slab model of the orthorhombic Pca21 HfO₂ (111) surface (free-standing, 5 cation layers), polarization along c, fluorine substituted for oxygen 2:1 on both surfaces, 4 O replaced per surface per 45 Å² cell | LDA on r2SCAN+rVV10 geometries (remark: not checked against measurements; includes the effect of the field from its faces' net charge) | area-normalized excess energy ΔE/2A (average of both faces, relative to the crystal and free HF and H₂O at 0 K): -0.954 J/m^2 | energy with respect to the bulk monoclinic (P21/c) phase and isolated HF and H₂O molecules at 0 K: -219.0 meV per cation | ΔE per O → 2 F exchange vs. the bare slab (HF in, H₂O out, negative if favorable): -1.839 eV
C replacing O near the amorphous SiO₂/amorphous InGaZnO₄ interface (structural model 2), distance from interface 1 into the amorphous SiO₂: 1.7 Å | DFT (r2SCAN) (remark: one site in one model; the same calculation in HSE06 missed its lab check) | +2/+1 CTL referenced to the VBM of amorphous InGaZnO₄: 0.94 eV
InGaZnO₄ (P2/m), indium–oxygen divacancy, cation-ordered, In site with 6 O neighbours (mean 2.19 Å) and O site with 3 In + 1 Zn neighbours (mean 2.12 Å), moment 1 μB in charge state 0 and 0 μB in charge state -1 | HISS + one-dimensional multiphonon theory with HSE06 coupling (remark: from an extrapolated curve; near or past the s-wave limit, so it only shows fast capture; such values missed their lab check badly, and real capture can be far faster) | direct multiphonon-emission cross section for valence-band hole capture at 300 K, q = -1: 4.7e-14 cm²
the gas-phase reaction SiMe2Cl2 + H2O → SiMe2Cl(OH) + HCl | ωB97M-V//PBE0-D3(BJ) | 298 K reaction enthalpy: -4.5 kJ/mol | Gibbs free energy change of the reaction at 298 K and 1 bar: -7 kJ/mol | Gibbs free energy change of the reaction at 500 K and 1 bar: -9 kJ/mol | Gibbs free energy change of the reaction at 700 K and 1 bar: -11 kJ/mol